First-principles data

non-crystalline Al₂O₃ carrying 7.2 OH per nm² of surface, C atom (bonded to 2 H and 2 C; C-C 1.48 to 1.52 Å) of intact adsorbed butanal, coverage 0.90 per nm² by r2SCAN on r2SCAN+rVV10 geometries (remark: one small patch, and a learned potential made the glass; the surface is metastable, as it has a lower form; less sure, as electrons probably drifted into a level that the hole pulls down) → atoms-in-molecules (AIM) charge on C with the core vacancy present and its charge counted -1.11 e, number of electrons gained by the adsorbate on core-hole formation from Bader analysis, which overestimates the charge transfer 0.14
Pd₂Si in P6̄2m, palladium interstitial, in an open site, not as a dumbbell, lowest such form found by r2SCAN + dilute-defect thermodynamics with r2SCAN vibrations (remark: not checked against measurements; the vibrations may not be converged with the k-points; the crystal distorts easily, so it may depend on the cell; may be far off, as the crystal is nearly unstable) → base-10 logarithm of the equilibrium number of defects per lattice site at 400 °C in the stoichiometric compound -8.3, log10 of the equilibrium defect concentration per lattice site at 400 °C with 0.2 at.% excess Pd -5.4, log10 of the equilibrium defect concentration per lattice site at 400 °C with 0.2 at.% excess Si -11.7